We ran r²SCAN on the (101) surface of ScTi4Ir5 (P4/mmm) (8.7 Å film) and found that its surface energy is 2.53 J/m².